DFT results

[PET-OMat-S (machine-learned potential)] Co₆ZrVGe₅ [P6̄m2]: lowest optical phonon at the zone centre (negative if imaginary) = -86.97 cm⁻¹
[PBEsol] β-quartz silicon(IV) oxide, ε_biax = -3% in the (101̄0) plane: lowest optical phonon at the zone centre (negative if imaginary) = -119.2 cm⁻¹
[PET-MAD-S 1.6+D3(BJ) (machine-learned potential)] Cs₂PdF₆ [Fm3̄m]: lowest optical phonon at the zone centre (negative if imaginary) = 72.21 cm⁻¹
[MACE-MPA-0 (machine-learned potential)] ordered In₀.₅Al₁.₅O₃ [Pm]: lowest optical phonon at the zone centre (negative if imaginary) = 90.66 cm⁻¹